DFT results

CuCN2 (R-3m), -1.5% uniaxial strain along [0001] by DFT-r2SCAN → avg. transverse strain ε$_T$ 0.666 %